Relaxed structures from a DFT study of the reaction O-Zr(NEtMe)3* + OH → O-Zr(NEtMe)2(OH)* + NEtMe (ligand's substitution by a radical; following O-H* + Zr(NEtMe)4 → O-Zr(NEtMe)3* + HNEtMe; the grafted Zr is bonded to one O and one OH of the surface) on α-cristobalite SiO2(101) with 4.9 single silanols per nm²

They can include metastable forms and reference structures, such as a clean host or a free molecule. Learned potentials proposed many of the starting structures, and made any amorphous part.

A slab (C9H39N3O64Si32Zr), relaxed in r2SCAN+rVV10 with the first 40 atoms held:
148
Lattice="12.8567 0 0 -2.0524 12.6918 0 0 0 25" pbc="T T F"
H 7.08 2.814 6
H 3.353 5.987 6
H -0.375 9.16 6
H 8.755 12.333 6
H 1.73 0.184 6.474
H 10.859 3.357 6.474
H 7.132 6.53 6.474
H 3.405 9.703 6.474
O 5.86 1.102 7.332
O 2.133 4.275 7.332
O 11.262 7.448 7.332
O 7.535 10.621 7.332
Si 6.589 2.542 7.355
Si 2.862 5.715 7.355
Si -0.866 8.888 7.355
Si 8.264 12.061 7.355
Si 2.254 0.295 7.843
O 9.267 0.518 7.774
Si 11.383 3.467 7.843
O 5.539 3.691 7.774
Si 7.656 6.64 7.843
O 1.812 6.864 7.774
Si 3.929 9.813 7.843
O 10.941 10.037 7.774
O 0 2.816 7.898
O 9.129 5.989 7.898
O 5.402 9.162 7.898
O 1.675 12.335 7.898
Si 5.232 0.017 8.345
O 2.383 1.84 8.29
Si 1.505 3.19 8.345
O 11.512 5.013 8.29
Si 10.634 6.363 8.345
O 7.785 8.186 8.29
Si 6.907 9.536 8.345
O 4.058 11.358 8.29
O 7.806 2.577 8.414
O 4.078 5.75 8.414
O 0.351 8.923 8.414
O 9.481 12.096 8.414
Si 9.107 1.72 8.851
O 10.407 2.677 8.864
Si 5.379 4.892 8.851
O 6.68 5.85 8.863
Si 1.651 8.063 8.851
O 2.952 9.02 8.863
Si 10.781 11.238 8.853
O -0.776 12.195 8.863
O 5.22 0.681 9.815
O 1.527 3.823 9.828
O 10.657 7.002 9.825
O 6.912 10.182 9.827
O 5.201 4.315 10.349
O 1.468 7.454 10.336
O 10.584 10.663 10.349
O 8.932 1.144 10.354
O 9.201 5.334 11.236
O 5.464 8.515 11.241
O 1.716 11.711 11.219
Si 4.542 0.438 11.259
O 0.078 2.16 11.255
Si 0.862 3.579 11.273
Si 9.985 6.751 11.263
Si 6.256 9.924 11.273
O 3.556 1.651 11.65
O -0.161 4.79 11.597
O 8.959 7.952 11.598
O 5.235 11.118 11.653
Si 9.412 1.358 11.887
Si 5.669 4.535 11.884
Si 1.936 7.695 11.868
Si 11.08 10.854 11.881
O 7.138 3.916 12.148
O 3.406 7.08 12.144
O -0.311 10.232 12.105
O 10.876 0.746 12.157
O 5.801 6.104 12.246
O 2.063 9.265 12.187
O 5.748 0.456 12.346
O 9.518 2.922 12.269
O -1.665 12.418 12.272
Si 12.43 1.113 12.392
O 2.005 3.608 12.412
Si 8.684 4.299 12.379
O 11.141 6.771 12.395
Si 4.95 7.468 12.374
O 7.423 9.945 12.394
Si 1.237 10.648 12.363
Si -0.384 5.917 12.741
Si 8.745 9.079 12.743
Si 5.007 12.301 12.725
O 8.347 0.575 12.827
Si 3.34 2.774 12.814
O 4.612 3.781 12.837
O 0.879 6.923 12.824
O 10.019 10.066 12.821
O 8.914 4.985 13.842
O 5.18 8.142 13.843
O 1.546 11.284 13.789
O -0.196 1.786 13.859
H 0.712 1.765 14.196
H 6.105 1.827 14.199
H 9.824 4.95 14.171
O -0.723 5.201 14.166
H 6.095 8.127 14.159
O 8.394 8.363 14.166
O 4.628 11.683 14.205
O 3.038 2.132 14.253
H -0.321 4.342 14.332
H 8.764 7.487 14.321
H 4.997 10.831 14.468
H 2.601 8.682 14.775
H 3.756 1.763 14.886
H 1.805 0.038 15.111
H -1.079 10.379 15.062
H 10.46 11.545 15.242
C 6.072 1.927 15.282
H 5.936 2.996 15.491
Zr 2.439 11.775 15.519
H 7.052 1.632 15.684
C -1.517 11.122 15.732
C 2.3 8.5 15.81
N 4.979 1.139 15.853
H 2.156 7.425 15.925
H 1.336 8.989 15.984
C -0.501 12.215 16.044
H 4.309 8.494 16.577
N 3.548 10.448 16.625
H 11.002 10.612 16.635
N 0.733 11.727 16.647
H 1.091 0.281 16.7
H 3.975 3.495 16.846
C 3.36 9.018 16.767
H 2.749 2.254 17.11
H 5.582 10.503 17.224
C 4.771 1.52 17.264
H 4.728 12.049 17.314
C 3.725 2.613 17.439
C 4.612 10.969 17.458
H 5.73 1.846 17.689
H 3.077 8.779 17.806
H 4.462 0.647 17.851
C 0.562 11.263 18.005
H -0.136 10.419 18.08
H 1.52 10.934 18.413
H 3.648 2.915 18.486
H 4.419 10.798 18.528
H 0.173 12.064 18.654

A slab (C6H32N2O65Si32Zr), relaxed in r2SCAN+rVV10 with the first 40 atoms held:
138
Lattice="12.8567 0 0 -2.0524 12.6918 0 0 0 25" pbc="T T F"
H 7.08 2.814 6
H 3.353 5.987 6
H -0.375 9.16 6
H 8.755 12.333 6
H 1.73 0.184 6.474
H 10.859 3.357 6.474
H 7.132 6.53 6.474
H 3.405 9.703 6.474
O 5.86 1.102 7.332
O 2.133 4.275 7.332
O 11.262 7.448 7.332
O 7.535 10.621 7.332
Si 6.589 2.542 7.355
Si 2.862 5.715 7.355
Si -0.866 8.888 7.355
Si 8.264 12.061 7.355
Si 2.254 0.295 7.843
O 9.267 0.518 7.774
Si 11.383 3.467 7.843
O 5.539 3.691 7.774
Si 7.656 6.64 7.843
O 1.812 6.864 7.774
Si 3.929 9.813 7.843
O 10.941 10.037 7.774
O 0 2.816 7.898
O 9.129 5.989 7.898
O 5.402 9.162 7.898
O 1.675 12.335 7.898
Si 5.232 0.017 8.345
O 2.383 1.84 8.29
Si 1.505 3.19 8.345
O 11.512 5.013 8.29
Si 10.634 6.363 8.345
O 7.785 8.186 8.29
Si 6.907 9.536 8.345
O 4.058 11.358 8.29
O 7.806 2.577 8.414
O 4.078 5.75 8.414
O 0.351 8.923 8.414
O 9.481 12.096 8.414
Si 1.65 8.062 8.849
Si 9.108 1.72 8.853
O 10.407 2.677 8.864
Si 5.379 4.893 8.851
O 6.68 5.85 8.862
O 2.95 9.021 8.863
Si 10.78 11.237 8.853
O -0.775 12.193 8.863
O 5.217 0.664 9.826
O 1.52 3.838 9.819
O 10.66 7.011 9.821
O 6.916 10.189 9.822
O 1.471 7.437 10.327
O 10.576 10.662 10.348
O 8.941 1.146 10.358
O 5.205 4.317 10.351
O 9.2 5.358 11.234
O 5.449 8.546 11.237
Si 4.554 0.461 11.284
O 0.09 2.175 11.26
Si 0.857 3.603 11.265
Si 9.986 6.774 11.26
Si 6.253 9.949 11.268
O 1.714 11.742 11.296
O 3.572 1.688 11.646
O -0.176 4.805 11.59
O 8.965 7.98 11.589
O 5.244 11.159 11.635
Si 9.424 1.374 11.89
Si 5.682 4.554 11.881
Si 1.943 7.689 11.855
Si 11.078 10.859 11.877
O 7.148 3.934 12.149
O 3.413 7.081 12.141
O 2.068 9.263 12.149
O -0.317 10.224 12.091
O 10.888 0.765 12.169
O 5.816 6.127 12.221
O 9.529 2.942 12.255
O -1.655 12.425 12.254
O 5.763 0.497 12.369
Si 12.447 1.122 12.394
O 2.013 3.661 12.388
Si 8.694 4.317 12.375
O 11.141 6.794 12.394
Si 4.955 7.484 12.366
O 7.418 9.963 12.391
Si 1.227 10.628 12.384
Si -0.388 5.933 12.736
Si 8.742 9.099 12.74
Si 5.018 12.325 12.726
O 8.358 0.601 12.839
Si 3.34 2.822 12.794
O 4.626 3.81 12.846
O 0.884 6.927 12.818
O 10.014 10.089 12.83
O 8.93 4.997 13.839
O 5.19 8.152 13.835
O -0.16 1.782 13.863
O 1.504 11.166 13.855
H 0.757 1.783 14.177
O 2.997 2.197 14.236
H 9.841 4.965 14.165
O -0.732 5.222 14.163
H 6.105 8.132 14.152
O 8.385 8.374 14.156
O 4.658 11.668 14.196
H 8.767 7.504 14.318
H -0.299 4.384 14.358
H 5.035 10.807 14.42
H 2.585 8.562 14.74
H 3.721 1.774 14.777
H -1.089 10.634 15.1
H 5.735 1.321 15.292
H 2.047 0.184 15.406
H 10.597 11.933 15.38
O 4.896 0.931 15.554
Zr 2.458 11.626 15.554
C 2.336 8.365 15.785
C -1.452 11.356 15.835
H 2.187 7.29 15.891
H 1.385 8.857 16.014
C -0.317 12.278 16.273
H 4.38 8.327 16.443
N 3.644 10.288 16.557
C 3.449 8.858 16.692
H 10.986 10.804 16.678
N 0.851 11.576 16.793
H 1.371 0.309 17.02
H 5.721 10.337 16.998
H 4.869 11.872 17.206
C 4.77 10.787 17.32
H 3.22 8.608 17.741
H -0.114 10.099 17.977
C 0.62 10.912 18.055
H 1.553 10.482 18.422
H 4.66 10.581 18.394
H 0.248 11.617 18.812

A slab (C6H32N2O65Si32Zr), relaxed in r2SCAN+rVV10 with the first 40 atoms held:
138
Lattice="12.8567 0 0 -2.0524 12.6918 0 0 0 25" pbc="T T F"
H 7.08 2.814 6
H 3.353 5.987 6
H -0.375 9.16 6
H 8.755 12.333 6
H 1.73 0.184 6.474
H 10.859 3.357 6.474
H 7.132 6.53 6.474
H 3.405 9.703 6.474
O 5.86 1.102 7.332
O 2.133 4.275 7.332
O 11.262 7.448 7.332
O 7.535 10.621 7.332
Si 6.589 2.542 7.355
Si 2.862 5.715 7.355
Si -0.866 8.888 7.355
Si 8.264 12.061 7.355
Si 2.254 0.295 7.843
O 9.267 0.518 7.774
Si 11.383 3.467 7.843
O 5.539 3.691 7.774
Si 7.656 6.64 7.843
O 1.812 6.864 7.774
Si 3.929 9.813 7.843
O 10.941 10.037 7.774
O 0 2.816 7.898
O 9.129 5.989 7.898
O 5.402 9.162 7.898
O 1.675 12.335 7.898
Si 5.232 0.017 8.345
O 2.383 1.84 8.29
Si 1.505 3.19 8.345
O 11.512 5.013 8.29
Si 10.634 6.363 8.345
O 7.785 8.186 8.29
Si 6.907 9.536 8.345
O 4.058 11.358 8.29
O 7.806 2.577 8.414
O 4.078 5.75 8.414
O 0.351 8.923 8.414
O 9.481 12.096 8.414
Si 1.651 8.062 8.849
Si 9.108 1.72 8.853
O 10.407 2.678 8.864
Si 5.379 4.893 8.851
O 6.68 5.85 8.862
O 2.951 9.021 8.863
Si 10.779 11.237 8.853
O -0.775 12.193 8.863
O 5.218 0.665 9.825
O 1.52 3.839 9.818
O 10.661 7.011 9.821
O 6.915 10.189 9.823
O 1.473 7.436 10.327
O 10.574 10.663 10.348
O 8.942 1.146 10.358
O 5.204 4.316 10.35
O 9.196 5.363 11.236
O 5.453 8.547 11.243
Si 4.555 0.462 11.283
O 0.091 2.176 11.259
Si 0.856 3.605 11.264
Si 9.987 6.776 11.26
Si 6.255 9.951 11.27
O 1.717 11.743 11.294
O 3.571 1.688 11.644
O -0.178 4.805 11.588
O 8.97 7.986 11.589
O 5.246 11.16 11.637
Si 9.425 1.376 11.889
Si 5.681 4.553 11.881
Si 1.943 7.689 11.855
Si 11.08 10.861 11.877
O 7.147 3.933 12.148
O 3.413 7.082 12.143
O 2.069 9.263 12.147
O -0.315 10.225 12.084
O 10.889 0.768 12.17
O 9.53 2.945 12.25
O 5.816 6.126 12.221
O -1.653 12.427 12.252
O 5.764 0.499 12.369
Si 12.448 1.123 12.394
O 2.014 3.664 12.386
Si 8.693 4.318 12.374
O 11.141 6.793 12.395
Si 4.956 7.483 12.368
O 7.422 9.968 12.391
Si 1.229 10.628 12.381
Si -0.388 5.932 12.736
Si 8.746 9.104 12.741
Si 5.019 12.329 12.726
O 8.358 0.605 12.839
Si 3.338 2.822 12.792
O 4.625 3.808 12.847
O 0.885 6.926 12.817
O 10.019 10.093 12.836
O 8.929 4.994 13.84
O 5.192 8.147 13.84
O -0.156 1.785 13.862
O 1.506 11.167 13.851
H 0.763 1.787 14.172
O 2.989 2.194 14.232
H 9.839 4.961 14.166
O -0.73 5.22 14.162
H 6.107 8.129 14.154
O 8.386 8.376 14.156
O 4.658 11.674 14.197
H 8.772 7.509 14.319
H -0.296 4.382 14.356
H 5.043 10.819 14.426
H 2.566 8.576 14.735
H 3.714 1.77 14.772
H 1.955 0.007 15.264
H 5.733 1.33 15.268
O 4.899 0.943 15.545
Zr 2.45 11.638 15.55
C 2.325 8.365 15.779
H 2.187 7.288 15.874
H 1.371 8.847 16.019
H -1.186 11.777 16.281
C -0.291 12.418 16.308
H 4.373 8.339 16.428
N 3.618 10.292 16.561
H 0.631 1.534 16.677
C 3.439 8.859 16.685
N 0.846 11.644 16.795
H 5.69 10.365 17.025
C 1.473 0.991 17.112
H 2.346 1.646 17.115
H 4.815 11.889 17.234
C 4.728 10.801 17.34
H 3.217 8.599 17.733
H -0.297 10.335 17.989
H 1.214 0.756 18.145
C 0.596 10.974 18.051
H 1.448 10.346 18.312
H 4.608 10.587 18.411
H 0.436 11.677 18.878

A slab (C6H32N2O65Si32Zr), relaxed in r2SCAN+rVV10 with the first 40 atoms held:
138
Lattice="12.8567 0 0 -2.0524 12.6918 0 0 0 25" pbc="T T F"
H 7.08 2.814 6
H 3.353 5.987 6
H -0.375 9.16 6
H 8.755 12.333 6
H 1.73 0.184 6.474
H 10.859 3.357 6.474
H 7.132 6.53 6.474
H 3.405 9.703 6.474
O 5.86 1.102 7.332
O 2.133 4.275 7.332
O 11.262 7.448 7.332
O 7.535 10.621 7.332
Si 6.589 2.542 7.355
Si 2.862 5.715 7.355
Si -0.866 8.888 7.355
Si 8.264 12.061 7.355
Si 2.254 0.295 7.843
O 9.267 0.518 7.774
Si 11.383 3.467 7.843
O 5.539 3.691 7.774
Si 7.656 6.64 7.843
O 1.812 6.864 7.774
Si 3.929 9.813 7.843
O 10.941 10.037 7.774
O 0 2.816 7.898
O 9.129 5.989 7.898
O 5.402 9.162 7.898
O 1.675 12.335 7.898
Si 5.232 0.017 8.345
O 2.383 1.84 8.29
Si 1.505 3.19 8.345
O 11.512 5.013 8.29
Si 10.634 6.363 8.345
O 7.785 8.186 8.29
Si 6.907 9.536 8.345
O 4.058 11.358 8.29
O 7.806 2.577 8.414
O 4.078 5.75 8.414
O 0.351 8.923 8.414
O 9.481 12.096 8.414
Si 1.65 8.062 8.849
Si 9.107 1.72 8.852
O 10.407 2.677 8.864
Si 5.379 4.893 8.852
O 6.68 5.85 8.862
O 2.951 9.021 8.863
Si 10.779 11.237 8.852
O -0.775 12.193 8.864
O 5.221 0.675 9.82
O 1.523 3.83 9.823
O 10.662 7.009 9.821
O 6.918 10.183 9.825
O 1.464 7.444 10.329
O 10.575 10.659 10.346
O 8.935 1.145 10.356
O 5.205 4.322 10.353
O 9.206 5.352 11.235
Si 4.556 0.452 11.274
O 0.085 2.168 11.259
Si 0.861 3.591 11.27
Si 9.992 6.767 11.262
O 5.466 8.531 11.251
Si 6.265 9.937 11.274
O 1.732 11.724 11.258
O -0.167 4.797 11.594
O 8.974 7.975 11.595
O 5.249 11.143 11.639
O 3.563 1.664 11.653
Si 9.422 1.368 11.886
Si 5.682 4.547 11.886
Si 1.943 7.684 11.857
Si 11.083 10.855 11.874
O 7.151 3.929 12.145
O 3.413 7.071 12.123
O -0.308 10.225 12.08
O 10.886 0.753 12.156
O 5.812 6.116 12.248
O 2.073 9.256 12.167
O 9.531 2.934 12.255
O -1.652 12.42 12.253
O 5.763 0.485 12.361
Si 12.442 1.113 12.392
O 2.015 3.637 12.397
Si 8.698 4.311 12.375
O 11.148 6.784 12.395
Si 4.951 7.475 12.375
O 7.432 9.959 12.394
Si 1.237 10.629 12.361
Si -0.382 5.923 12.741
Si 8.754 9.093 12.747
Si 5.02 12.316 12.721
O 8.356 0.594 12.837
Si 3.343 2.801 12.802
O 4.63 3.788 12.843
O 0.889 6.919 12.822
O 10.03 10.082 12.836
O 8.932 4.988 13.84
O 5.153 8.151 13.847
O 1.52 11.209 13.818
O -0.174 1.771 13.862
H 0.727 1.709 14.213
O 3.019 2.175 14.249
H 9.842 4.954 14.168
O -0.729 5.21 14.165
H 6.055 8.118 14.193
O 8.403 8.369 14.164
O 4.646 11.669 14.191
H 8.781 7.498 14.322
H -0.291 4.376 14.363
H 4.976 10.791 14.418
H 3.77 1.837 14.805
H 2.373 8.6 14.914
H -0.729 11.526 15.089
H 5.888 1.428 15.286
Zr 2.449 11.795 15.474
O 5.047 1.057 15.567
C 2.081 8.55 15.965
H 1.176 9.149 16.104
C -0.669 11.869 16.122
H 0.836 0.127 16.19
H 1.83 7.513 16.191
N 0.714 11.99 16.523
N 3.538 10.429 16.571
H 4.098 8.416 16.69
H -1.206 11.144 16.754
C 3.209 9.046 16.852
H 5.61 10.31 17.02
H 4.918 11.936 17.083
C 4.709 10.882 17.293
H 3.052 1.798 17.62
H 2.934 8.925 17.913
C 0.895 12.353 17.921
H 1.445 1.225 18.088
H 1.959 12.242 18.176
C 2.514 1.087 18.25
H 4.585 10.785 18.382
H 0.358 11.639 18.567
H 2.724 1.321 19.296

A molecule (C3H8N, net moment 1 μB), relaxed in r2SCAN+rVV10:
12
C3H8N
C -0.17 0.329 1.801
C 0.099 -0.283 0.438
N -0.145 0.647 -0.627
C 0.044 0.049 -1.915
H -1.212 0.642 1.879
H 0.456 1.208 1.952
H 0.037 -0.386 2.598
H 1.143 -0.636 0.373
H -0.515 -1.187 0.29
H 1.019 -0.454 -1.997
H -0.04 0.797 -2.702
H -0.716 -0.727 -2.092
